Calculated properties

We ran r²SCAN+rVV10 on the band of the symmetric C-H stretch of CH3 bonded to Si (3 modes per cell) at the reacting site after the step SiMe3(NMe2) → SiMe3* + NMe2* on bare Au(111) (1.2 nm² cell) (remark: not checked against measurements; the real surface's full reconstruction is left out; the product may have lower forms) and found that its infrared band strength per cell for out-of-plane polarisation is 24 km/mol. When the band of the Ge-H stretch of GeH2 bonded to two Si (the higher in wavenumber of 2 such; one mode per cell) at the reacting site before the step Cl* + H* → HCl(g) (with one atom from each of two neighbouring top atoms that aren't dimerised (SiH-Cl and GeH-H); each site atom also has an outer H) on otherwise H-covered Si(001)-2×1 (2.4 nm² cell) is calculated with rev-vdW-DF2 (remark: not checked against measurements), the infrared band strength per cell for out-of-plane polarisation is 4.3 km/mol. We ran rev-vdW-DF2 on the band of the O-H stretch of hydrogen-bonded OH bonded to Si (one mode per cell) at the reacting site before the step O-MoOCl3* + NH3 → O-MoOCl2(NH2)* + HCl (earlier: MoOCl4 binds at O-H and loses Cl as HCl) on α-cristobalite SiO2(101) with 4.9 single silanols per nm² (1.6 nm² cell) (remark: not checked against measurements) and found that its infrared band strength per cell for out-of-plane polarisation is 130 km/mol. We ran PBEsol on the band of the symmetric C-H stretch of CH3 bonded to C (one mode per cell) at the reacting site after the step O-H* + AlEt3 → O-AlEt2* + C2H6 on HfO2(-111) (monoclinic, hydroxylated, terminal OH 2.3/nm², bridging OH 2.3/nm²) (1.3 nm² cell) (remark: not checked against measurements; the product may have lower forms; rough, from few k-points) and found that its infrared intensity per cell, sum of the two in-plane polarizations is 62 km/mol. When the band of the symmetric C-H stretch of CH3 bonded to C (one mode per cell) at the reacting site after the step Ru(EtCp)2 → C14H17Ru* + H* (Ru(EtCp)2 dissociates at a C-H bond of an ethyl's CH3) on Ir(111)-(2×2)-O (fcc hollow, 1/4 ML) (1.0 nm² cell) is calculated with PBEsol (remark: not checked against measurements; the product may have lower forms), the infrared band strength per cell for out-of-plane polarisation is 1.4 km/mol. We ran r²SCAN+rVV10 on the band of the bend of OH bonded to three Al (the 3rd highest in wavenumber of 4 such; one mode per cell) at the reacting site after the step O-H* + SiMe3(NMe2) → O-SiMe3* + HNMe2 on hydroxylated (1-102) surface of α-Al2O3 at OH coverages of 4.1 nm⁻² (terminal) and 4.1 nm⁻² (bridging) (1.2 nm² cell) (remark: not checked against measurements; the product may have lower forms) and found that its infrared band strength per cell for out-of-plane polarisation is 11 km/mol. When the band of the rock of SH2 bonded to Zn (mixed with the wag of SH2 bonded to Zn; the lower in wavenumber of 2 such; one mode per cell) at the reacting site after the step S-H* + HfCl4 → S-HfCl3* + HCl on zinc-blende ZnS(110) slab bearing two intact H2S, one SH and one H for every three surface Zn atoms (1.2 nm² cell) is calculated with PBEsol (remark: not checked against measurements; the product may have lower forms; rough, from few k-points), the infrared intensity per cell, sum of the two in-plane polarizations is 17 km/mol. When the band of the symmetric In-C stretch of CH3 bonded to In (one mode per cell) at the reacting site after the step InMe3 → InMe2* + Me* on pristine Rh(111) slab (1.0 nm² cell) is calculated with rev-vdW-DF2 (remark: not checked against measurements; the product may have lower forms), the infrared band strength per cell for out-of-plane polarisation is 2.8 km/mol. We ran PBEsol on the band of the twist of NH2 bonded to Hf and Si (mixed with the wag of NH2 bonded to Hf and Si; the higher in wavenumber of 2 such; one mode per cell) at the reacting site before the step N-HfCl(NH2)2* + NH3 → N-Hf(NH2)3* + HCl (earlier: HfCl4 binds at N-H and loses Cl as HCl, then NH3 replaces the grafted group's Cl with NH2, releasing HCl (twice)) on β-Si3N4(0001) with NH2 and NH coverages of 6.0 and 6.0 nm⁻² (1.5 nm² cell) (remark: not checked against measurements) and found that its infrared band strength per cell for out-of-plane polarisation is 15 km/mol. We ran rev-vdW-DF2 on the band of the rock of CH3 bonded to N (mixed with the Hf-N stretch of N bonded to two C and Hf; skeletal bend at N bonded to two C and two Ru; the 4th highest in wavenumber of 4 such; 2 modes per cell) at the reacting site after the step Hf(NMe2)4 → Hf(NMe2)3* + NMe2* on bare Ru(0001) (1.0 nm² cell) (remark: not checked against measurements; the product may have lower forms) and found that its infrared band strength per cell for out-of-plane polarisation is 5.0 km/mol. When the band of the skeletal bend at N bonded to two C and Si (the highest in wavenumber of 3 such; one mode per cell) at the reacting site before the step O-SiH2(NEt2)* + H2O → O-SiH2(OH)* + HNEt2 (earlier: SiH2(NEt2)2 binds at O-H and loses NEt2 as HNEt2) on a-InGaZnO4 terminated by OH at an areal density of 6.9 nm⁻² (1.2 nm² cell) is calculated with rev-vdW-DF2 (remark: not checked against measurements; one small patch, and a learned potential made the glass), the infrared band strength per cell for out-of-plane polarisation is 0.9 km/mol. When the band of the in-plane vibration of H bonded to three Mo (the lower in wavenumber of 2 such; 2 modes per cell) at the reacting site after the step H2 → H* + H* (H2 dissociates at a bond to H) on O/Mo(110) (2×1), 0.5 ML in threefold hollow sites (1.1 nm² cell) is calculated with PBEsol (remark: not checked against measurements; the product may have lower forms), the infrared band strength per cell for out-of-plane polarisation is 0.4 km/mol.